First-principles data

With PET-OMat-S (machine-learned potential), we obtain for ordered ZnSe₀.₅Te₀.₅ (Cm) a bulk modulus of 47 GPa.
Calculations on RhAsS (Pmn21) with r2SCAN yield a bulk modulus of 150 GPa.
With PET-OMat-S (machine-learned potential), we obtain for PdCo₄Fe (P3m1) a bulk modulus of 137 GPa.
With PBEsol, we obtain for TaMg₂N₃ (C2/c) a bulk modulus of 156 GPa.
Calculations on TiB₁₂ (Fm3̄m) (at the lattice parameters of HfB₁₂) with PET-OMat-S (machine-learned potential) yield a bulk modulus of 205 GPa.
With PET-OMat-S (machine-learned potential), we obtain for TaV₂C₂ (C2/c) a bulk modulus of 233 GPa.
With PET-OMat-S (machine-learned potential), we obtain for CrTa4NbC6 (P2/m) a bulk modulus of 290 GPa.
With PET-OMat-S (machine-learned potential), we obtain for Fe6CoGe (P4/mmm) a bulk modulus of 143 GPa.
Calculations on Co₆N (P3̄1m) with MACE-MPA-0 (machine-learned potential) yield a bulk modulus of 181 GPa.
Calculations on C₆H₈In₂O₄ (P1̄) with r2SCAN+D3(BJ) yield a bulk modulus of 25 GPa.
Calculations on Ir₂Nb₃Zr₃ (Pmm2) with PET-OMat-S (machine-learned potential) yield a bulk modulus of 173 GPa.
With PET-MAD-S 1.6 (machine-learned potential), we obtain for Ca₃N₂ (R3̄c) a bulk modulus of 75 GPa.
Calculations on Ti5Co6Cu (Immm) with MACE-MPA-0 (machine-learned potential) yield a bulk modulus of 176 GPa.
Calculations on Mg4Au3In (R-3m) with r2SCAN yield a bulk modulus of 78 GPa.
Calculations on Ir₃Nb (Pm3̄m) with PBEsol+D3(BJ) yield a bulk modulus of 369 GPa.
With r2SCAN, we obtain for Fe₂CdO₄ (Imma) (at the lattice parameters of MgFe₂O₄) a bulk modulus of 269 GPa.